At the PBE0@PBE level, MgCdZn$_2$S$_4$ (P3m1) shows a calculated E$_g$^dir of 3.483 eV. According to GW (G0W0@PBE), γ-AgI ((001) in-plane biaxial strain of +1.5%) has a calculated E$_g$^dir of 2.297 eV. In the lab, unstrained AgI (zincblende, F-43m) shows a band gap of 2.8 eV.